| formula | system | functional | remark | result |
|---|---|---|---|---|
| non-crystalline ZrSiO4 | reaction Si-O + H2 → Si-H + H-O of one molecule with one Si-O bond, arithmetic mean across 3 typical bonds | r²SCAN on r²SCAN+rVV10 geometries | the same calculation in r2SCAN+rVV10 missed its lab check on reaction energies; a learned potential made the glass; the search is unsure in glasses with a metal; at some sites the attacked bond doesn't fully break | overall reaction energy from the free gas molecule and guest-free glass to the product (negative if downhill) 1.96 eV |
| Si0.5Ge0.5(100)-(2×1):H (one H per dimer atom) | etch step (*Ge)(*Si)(*SiH)GeH + H(g) → (*Ge)(*Si)GeH2 + *SiH• (H• breaking the Ge-Si dimer bond, from the Ge side), at a site with one Ge that starts bonded to H at 1.54, Si at 2.40, Si at 2.46 and Ge at 2.44 Å, whose 2.46 Å bond breaks, 1.22 nm² cell | HSE06-D3(BJ)//r²SCAN+rVV10 with a ωB97M-V cluster correction | not checked against measurements; one random arrangement of the alloy | E(product) − E(separated reactants) -1.15 eV |
| reaction Si3H8* + Cl* → SiH3SiH2SiH2* + HCl* on Si-terminated Mo3Si(110) precovered with 8.9 Cl per nm² | slab cell with a surface area of 1.35 nm² | r²SCAN+rVV10//rev-vdW-DF2 | not checked against measurements; the layer rearranges into a higher form than its reference, and a lower one may exist; the surface itself rearranges; an adsorbed state may be short-lived | reaction energy at infinite separation of the adsorbed species 0.24 eV |
| amorphous SrTiO3 | reaction Ti-O + NH3 → Ti-NH2 + H-O of one molecule with one Ti-O bond, at one 1.78 Å bond picked as typical, with the attacked Ti bonded to 4 O, and the leaving O to 1 Ti and 3 Sr at angles of 99°, 108° and 133° to the bond | r²SCAN on r²SCAN+rVV10 geometries | the same calculation in r2SCAN+rVV10 missed its lab check on reaction energies; a learned potential made the glass; other bonds change too; the search is unsure in glasses with a metal; the attacked bond doesn't fully break | overall reaction energy from the free gas molecule and guest-free glass to the product (negative if downhill) 1.73 eV |
| the reaction CuI* → Cu* + I* on Al-terminated θ-CuAl2(001) precovered with 19.2 H per nm² | 1.46 nm² cell | rev-vdW-DF2 | this method puts whole depositions too far uphill; the layer rearranges into a higher form than its reference, and a lower one may exist | reaction energy at infinite separation of the adsorbed species 0.02 eV |
| surface reaction ZrF4* + AlI3* → AlFI3* + ZrF3* on Al-terminated D0_23-ZrAl3(110) | - | rev-vdW-DF2 | this method puts whole depositions too far uphill | reaction energy at infinite separation of the adsorbed species 1.50 eV |
| otherwise H-passivated Ge(111) surface | reaction I* + H* → HI(g) (recombinative desorption) at two neighbouring top atoms (Ge-I and Ge-H), in-plane supercell area 1.25 nm² | r²SCAN+rVV10 | not checked against measurements | net reaction energy to the desorbed, separated products 2.73 eV |
| clean Rh(111) | reaction Me* → CH2* + H* (ligand's decomposition on a metal; following CH4 → Me* + H), in-plane supercell area 0.99 nm² | RPBE//r²SCAN+rVV10 | not checked against measurements; its electronic state is in doubt; r2SCAN+rVV10's magnetism here may be an artefact; the initial surface has a lower form | reaction energy 0.04 eV |
| otherwise uncovered (10-10) surface of GaN | reaction CH3* + H* → CH4(g) (recombinative desorption) at two bonded surface atoms (B-CH3 and N-H), in-plane supercell area 1.32 nm² | ωB97M-V//r²SCAN+rVV10 | not checked against measurements | net reaction energy to the desorbed, separated products 0.55 eV; surface reaction energy excluding product desorption 0.25 eV; desorption energy E_des (gaseous product) 0.30 eV |
| organosilicate glass (SiCOH) with CH3/Si = 1 (Si22C22O33H66 model) | reaction Si-O + H2S → Si-SH + H-O of one molecule with one Si-O bond, a single 1.63 Å bond, picked for its low TS energy, between the attacked Si (bound to 3 O, 1 C) and the leaving O (bound to 2 Si, bond angle 132°) | PBE0-D3(BJ) on r²SCAN+rVV10 geometries | the same calculation in r2SCAN+rVV10 missed its lab check on reaction energies; the glass is a bond-switching model | overall reaction energy from the free gas molecule and guest-free glass to the product (negative if downhill) 0.57 eV |
| reaction Rh(Cp)* → Rh(cyclo[CCHCHCHCH])* + H* on Al/Rh-terminated RhAl(110) precovered with 2.0 Al(CH3) per nm² | slab cell with a surface area of 1.01 nm² | optB88-vdW//rev-vdW-DF2 | this method puts whole depositions too far uphill; an adsorbed state may be short-lived | reaction energy at infinite separation of the adsorbed species 0.66 eV |
| non-crystalline Hf2Si2O5N2 | reaction Hf-N + H2 → Hf-H + H-N of one molecule with one Hf-N bond, arithmetic mean across 3 typical bonds | PBE0-D3(BJ) on r²SCAN+rVV10 geometries | the same calculation in r2SCAN+rVV10 missed its lab check on reaction energies; a learned potential made the glass; the search is unsure in glasses with a metal; at some sites the attacked bond doesn't fully break; the product is barely a minimum; at some sites the search may have missed a lower form; at some sites it includes a lasting rearrangement of the glass | overall reaction energy from the free gas molecule and guest-free glass to the product (negative if downhill) 1.54 eV |
| CH3* + SiF* formation from SiFCH3* on the (210) plane of HfSi with a terminating Si layer (unit cell edges b < c < a) | - | r²SCAN+rVV10//rev-vdW-DF2 | not checked against measurements | reaction energy at infinite separation of the adsorbed species 1.04 eV |
| the reaction ZrF4* + SiI3* → ZrF3* + SiFI3* on Si-terminated ZrSi2(021) (axes c < a < b) | - | optB88-vdW//rev-vdW-DF2 | this method puts whole depositions too far uphill | reaction energy at infinite separation of the adsorbed species 0.85 eV |
| HCHO* → CH2* + O* on Ru(0001) at a MeCp precoverage of 1.9 nm⁻² | slab cell with a surface area of 1.59 nm² | RPBE//rev-vdW-DF2 | not checked against measurements | reaction energy at infinite separation of the adsorbed species -0.93 eV |
| dissociation step *CHCC → *CHC + *C on the Al-terminated (100) facet of NiAl | - | rev-vdW-DF2 | not checked against measurements | reaction energy at infinite separation of the adsorbed species -0.13 eV |
| decomposition of chemisorbed or physisorbed SiClCH₃ to surface-bound SiCH₃ and Cl on Co/Si-terminated CoSi₂(110) | - | RPBE//rev-vdW-DF2 | not checked against measurements | reaction energy at infinite separation of the adsorbed species -0.39 eV |
| the reaction H2* → 2 H* on Si-terminated IrSi(011) (axes b < a < c) precovered with 7.6 Si per nm² | 1.57 nm² cell | rev-vdW-DF2 | not checked against measurements | reaction energy at infinite separation of the adsorbed species -0.91 eV |
| SiH2OCH(CH3)2* → CH3CH(CH3)O* + SiH2* on the Si/Ti-terminated C54-TiSi2(131) surface, indexed with a < b < c | - | optB88-vdW//rev-vdW-DF2 | not checked against measurements | reaction energy at infinite separation of the adsorbed species -0.35 eV |
| non-crystalline InGaZnO4 | reaction In-O + HBr → In-Br + H-O of one molecule with one In-O bond, single representative site, r(In–O) = 2.19 Å, 6 O on the attacked In, 4 In on the leaving O, angles to the bond 108°/112°/139° | r²SCAN+rVV10 | this method missed its lab check on reaction energies; a learned potential made the glass; other bonds change too; the search is unsure in glasses with a metal; the molecule falls apart with no barrier; the attacked bond doesn't fully break | overall reaction energy from the free gas molecule and guest-free glass to the product (negative if downhill) 1.91 eV |
| surface reaction CH3CH2OH* → CH2CH2OH* + H* over Ir(111) at a Me-amd coverage of 2.5 per nm² | 1.61 nm² cell, Me-amd: N,N'-dimethylacetamidinate | r²SCAN+rVV10//rev-vdW-DF2 | not checked against measurements | reaction energy at infinite separation of the adsorbed species -0.06 eV |
| Ru(C6H6)* → Ru* + C6H6* (RuAl(100), Al-terminated, precovered with 9.3 Al nm⁻²) | slab cell with a surface area of 1.07 nm² | optB88-vdW//rev-vdW-DF2 | this method puts whole depositions too far uphill | reaction energy at infinite separation of the adsorbed species 0.61 eV |
| hydroxylated hexagonal-phase La2O3 (0001) (OH coverage = 10.0 nm⁻²) | reaction OH* + H2S → SH* + H2O (surface group's replacement), in-plane supercell area 1.20 nm² | ωB97M-V//r²SCAN+rVV10 | not checked against measurements; the product isn't quite the equation's | energy change on going from the separated reactants to the separated products -0.32 eV; reaction energy excluding product desorption (separated reactants to adsorbed products) -0.57 eV; desorption energy E_des (gaseous product) 0.24 eV |
| reaction Si2Cl6* → 2 SiCl3* on Ni-terminated δ-Ni2Si(100) (axes b < a < c) precovered with 1.9 PF3 per nm² | slab cell with a surface area of 1.05 nm² | rev-vdW-DF2 | not checked against measurements | reaction energy at infinite separation of the adsorbed species -2.13 eV |
| Si(100)-2×1 saturated with coadsorbed OH and H (one pair per dimer, all OH on one side of the row) | reaction O-H* + O-Ti(NMe2)3* → (O)2Ti(NMe2)2* + HNMe2 (later ligand exchange; following O-H* + Ti(NMe2)4 → O-Ti(NMe2)3* + HNMe2; the grafted Ti is bonded to one O of the surface), A_cell = 1.18 nm² | HSE06-D3(BJ)//r²SCAN+rVV10 with a CCSD(T) cluster correction | not checked against measurements; may be largely strain | E(separated products) − E(initial state) -0.02 eV; surface reaction energy before desorption of the gaseous product -0.55 eV; desorption energy of the gaseous byproduct 0.53 eV |
| reaction Al(Me-amd)Cl* → Al(Me-amd)* + Cl* on Al-terminated Ni2Al3(10-11) | Me-amd: N,N'-dimethylacetamidinate | RPBE//rev-vdW-DF2 | this method puts whole depositions too far uphill | reaction energy at infinite separation of the adsorbed species 0.42 eV |
| the reaction AlH(CH3)2I* + Cu* → AlH(CH3)I* + Cu(CH3)* on Al/Cu-terminated η2-CuAl(001) (axes b < c < a) | - | rev-vdW-DF2 | this method puts whole depositions too far uphill | reaction energy at infinite separation of the adsorbed species -0.55 eV |
| 4H-SiC(0001), with one H on each top Si atom | etch step (*C)3Si• + CCl4(g) → (*C)3SiCl + CCl3(g) (the dangling bond taking Cl from CCl4), 0.98 nm² cell | HSE06-D3(BJ)//r²SCAN+rVV10 with a ωB97M-V cluster correction | not checked against measurements; on the hexagonally stacked one of this polytype's two terraces | ΣE(isolated products) − ΣE(isolated reactants) -2.15 eV; final-state energy relative to the separated reactants (products still adsorbed) -2.50 eV; desorption energy E_des of the volatile product 0.35 eV |
| H-passivated Ge(001)-(2×1) | reaction Cl(g) + H* → HCl(g) (abstraction by a radical) at a surface Ge atom, in-plane supercell area 2.56 nm² | HSE06-D3(BJ)//r²SCAN+rVV10 | not checked against measurements; the path is probably at a poor site | energy change on going from the separated reactants to the separated products -1.42 eV; reaction energy excluding product desorption (separated reactants to adsorbed products) -1.70 eV; desorption energy E_des (gaseous product) 0.28 eV |
| Cl-terminated m-HfO2(-111) (9.2 Cl nm⁻²) | ligand transfer Cl* + Htfac → tfac* + HCl (tfac = trifluoroacetylacetonate), which hands tfac to a top Hf atom (originally bonded to 4 O and 3 Cl), 1.31 nm² slab cell | r²SCAN+rVV10 | not checked against measurements; a far lower form of the product probably exists; includes the strain of a crowded layer | energy change of reaction, separated reactants to products after desorption 0.36 eV; E(adsorbed products) − E(separated reactants) 0.17 eV; desorption energy of the product molecule 0.20 eV |
| Ta(CH3)NCl2* + H* → TaNCl2* + CH4* on the N-terminated ε-TaN(10-11) surface | - | RPBE//rev-vdW-DF2 | this method puts whole depositions too far uphill | reaction energy at infinite separation of the adsorbed species 0.13 eV |
| fluorinated α-Al2O3(0001), θ(F) = 10.2 nm⁻² | ligand transfer F* + SiCl4 → Cl* + SiFCl3, which hands Cl to a top Al atom (originally bonded to 2 O and 2 F; already with 1 Cl in place of as many F), 1.37 nm² slab cell | HSE06-D3(BJ)//r²SCAN+rVV10 | not checked against measurements; other bonds change too; the product has a lower form; the starting surface has a lower form | energy change of reaction, separated reactants to products after desorption 2.04 eV; desorption energy of the product molecule 1.73 eV |